Calculated properties

Within LAK, Rb2GeBr2I2 [I4/mmm] is found to have an electron effective mass m* of 0.22 m_e.
ordered Ga0.875Al0.125Se0.625S0.375 [P3m1] (under +6.75% shear between [1-100] and [11-20]) was studied in r2SCAN+D3(BJ), where its electron effective mass m* equals 0.53 m_e.
cubic PbZrO3 [Pm-3m] was studied in r²SCAN, where its electron effective mass m* equals 0.29 m_e.
C4H7N3S2 [P21/c] was studied in r2SCAN+rVV10 (remark: doubtful: the cells may differ in a second way, such as a distortion that only some of them made, so their differences needn't come from the stated change), where its electron effective mass m* equals 0.76 m_e.
Within WC, CuPN2 [I-42d] (-2.4% uniaxial strain along [001], other dimensions held) is found to have an electron effective mass m* of 0.40 m_e.
LuSeCl [Pmmn] was studied in vdW-DF-C09 (remark: doubtful), where its electron effective mass m* equals 1.15 m_e.
Within r²SCAN, Ba3La3InO9 [R3] is found to have an electron effective mass m* of 0.49 m_e.
CaAgTeBr [R-3m] (on the lattice of CaAgTeI) was studied in HSE06+D3, where its electron effective mass m* equals 0.29 m_e.
Within optB88-vdW, COTe [R3m] (under an applied pressure of 1 GPa) is found to have an electron effective mass m* of 0.89 m_e.
Within TASK, InAsS [C2/m] is found to have an electron effective mass m* of 0.25 m_e.
BeCdSe2 [I-42d] was studied in PBEsol, where its electron effective mass m* equals 0.16 m_e.
Tl4MnSnF12 [R-3m] was studied in PBEsol (remark: doubtful), where its electron effective mass m* equals 7.89 m_e.
Within PBEsol+D3, As4Se2S3 [C2/c] is found to have an electron effective mass m* of 0.55 m_e.
Within PBEsol, Sr2ScTaO6 [P4/mmm] (remark: doubtful) is found to have an electron effective mass m* of 0.43 m_e.
Sr2CaSn3O9 [Pm] was studied in r²SCAN, where its electron effective mass m* equals 0.38 m_e.
CaSeF [C2/m] was studied in r²SCAN (remark: doubtful), where its electron effective mass m* equals 0.83 m_e.
Sr2PdH4 [I4/mmm] was studied in vdW-DF-cx, where its electron effective mass m* equals 0.44 m_e.
Li2ThAs2 [P-3m1] was studied in r2SCAN-L, where its electron effective mass m* equals 0.67 m_e.
C4H20Cl6Ir2O6 [P-1] (+3% uniaxial strain along [100]) was studied in rVV10 (remark: doubtful), where its electron effective mass m* equals 3.61 m_e.
Within vdW-DF-C09, LiNGeO [R-3] is found to have an electron effective mass m* of 0.78 m_e.
Within r²SCAN, ordered ZnSn0.5Ge0.5N2 [Pmn21] (+0.75% (010) biaxial strain) is found to have an electron effective mass m* of 0.12 m_e.
NaLuAg2Cl6 [R3] (under an applied pressure of 6 GPa) was studied in HSE06, where its electron effective mass m* equals 0.40 m_e.
La2STeH2 [P-3m1] (+1% uniaxial strain along [1-100]) was studied in HSE06, where its electron effective mass m* equals 0.31 m_e.
Within r2SCAN+D3(BJ), C26H20N2O4Te4 [C2/c] is found to have an electron effective mass m* of 2.00 m_e.
Within LDA, SiS2 [I-42d] (under an applied pressure of 6 GPa) is found to have an electron effective mass m* of 0.39 m_e.
Within HSE06, Sr2C3 [Pnnm] is found to have an electron effective mass m* of 0.54 m_e.
Within PBEsol, Cd2Mg3S3Se2 [Imm2] is found to have an electron effective mass m* of 0.18 m_e.
Within PBEsol, CsSe3 [P-1] (ε = +2.4% along [001], all other strain components zero) is found to have an electron effective mass m* of 0.97 m_e.
Within OFR2, SnHf2S2Se4 [P3m1] is found to have an electron effective mass m* of 0.47 m_e.
Within PBEsol, AgVI4 [C2] (remark: doubtful) is found to have an electron effective mass m* of 2.12 m_e.
Ba2ScBiTi2O9 [Cmmm] was studied in optB88-vdW, where its electron effective mass m* equals 0.62 m_e.
La2NiTiO6 [R-3] was studied in r²SCAN (remark: not the ground state; doubtful), where its electron effective mass m* equals 1.23 m_e.